- Fr4Br3Cl (No. 221): r2SCAN+rVV10 mean net atomic charge of Fr from Bader analysis 0.85 e, mean net atomic charge of Br from Bader analysis -0.84 e, mean net atomic charge of Cl from Bader analysis -0.87 e
- Ca2Ir2ZnIn3 (No. 8): r2SCAN (remark: metallic, and in good metals electrons carry most of the heat) B/G 2.34, vl 3.59 km s⁻¹, S-wave velocity VS 1.87 km s⁻¹, average sound speed v_avg 2.09 km s⁻¹, Debye temperature θD 224 K, κ_min 0.53 W m⁻¹ K⁻¹
- La5CeP6 (No. 12): r2SCAN+rVV10 total magnetic moment per atom 0.07 Bohr magnetons per atom
- USiSe (No. 139): r2SCAN reflectivity at 450 nm 36 %, reflectivity at 550 nm 40 %, reflectivity at 633 nm 42 %, reflectivity at 650 nm 42 %
- Hg2IrF8 (No. 12): r2SCAN mean atomic volume 14.1 Å3/atom
- FrCu3S2 (No. 164): r2SCAN+rVV10 ΔHf -0.56 eV/atom
- Sc2Pd3In5 (No. 36): r2SCAN mean atomic volume 20.4 Å3/atom
- Pt2Ag2Au5 (P-1): r2SCAN electric field gradient Vzz at Ag -1.19 ×10²¹ V/m², asymmetry parameter η of the Ag EFG tensor 0.68